Calculated properties

| Compound | Space group | Case | Theory | Electron effective mass [mₑ] |
|---|---|---|---|---|
| wurtzite MgO | P6₃mc | under 3 GPa pressure | DFT-PBEsol | 0.35 |